According to r²SCAN-D4//ωB97X-D3(BJ), the gas-phase oxygen transfer IrCl(CO)2 + N2O → IrOCl(CO)2 + N2 (remark: the same calculation in ωB97M-V missed its lab check on transition metals' reaction enthalpies; a ground state's spin is unsure; strong spin-orbit coupling is left out) has a reaction enthalpy at 298 K of -42.9 kJ/mol.
According to r²SCAN+rVV10//rev-vdW-DF2, the reaction HCl* → Cl* + H* on Ru/Si-terminated CsCl-type RuSi(110) precovered with 3.1 Cl per nm² (0.97 nm² cell) (remark: the same calculation in rev-vdW-DF2 missed its lab check on clean surfaces' barriers; an adsorbed state may be short-lived) has an activation barrier from the adsorbed reactant of 0.06 eV.